Formula & System & Functional & d(O–Ga) at the TS (bond formed) [Å] & d(H–As) at the TS (bond formed) [Å] & R(O-H) in the transition-state geometry, bond broken [Å] & Lower bound on the imaginary frequency of the transition state [cm^-1] \\
\hline
clean (111)A surface of GaAs with 2×2 reconstruction & reaction H2O(g) → OH* + H* (dissociative adsorption; OH goes to the Ga atom and H to the As atom) at two bonded surface atoms (bare Ga and bare As), surface supercell of 1.66 nm² & r²SCAN+rVV10 & 1.93 & 1.63 & 1.56 & 909 \\